DFT results

CsPt2Te3 (R-3m, no. 166) / r2SCAN+rVV10 / net magnetization: 0.00 μB per atom
AcNbO4 (I-4, no. 82) / r2SCAN+rVV10 / net magnetization: 0.00 μB per atom